ωB97M-V//ωB97X-D3(BJ) gives gaseous RhCl(NH2)⁺ (cation of: amidochlororhodium) a ground-state spin multiplicity of 3.